Simulation summary

At the r2SCAN ΔSCF on r2SCAN+rVV10 geometries level, an N atom (bonded to 2 C and Sn, and to Si of the surface) of intact adsorbed Sn(NMe2)4 on bare (100)-oriented silicon surface with asymmetric dimers in a primitive (2×2) pattern (areal coverage of 0.85 per square nanometer) (remark: not checked against measurements; at best metastable, as a reacted form is lower) shows a ΔBE(N 1s) relative to N bound to 2 C and Sn in TDMASn vapor of 1.29 eV, an initial-state N 1s binding-energy shift vs. N bound to 2 C and Sn in gas-phase TDMASn of 3.30 eV and a final-state (screening) part of the N 1s shift (relative to N bonded to 2 C and Sn in gaseous Sn(NMe2)4) of -2.01 eV.
At the r2SCAN level, interstitial Co in monoclinic HfO2 (P21/c) (net spin 1 μB at charge 0 and 0 μB at charge -1) (remark: such energies were too low in their lab check) shows a vertical photoionisation energy for electron release from charge state -1 of 1.52 eV.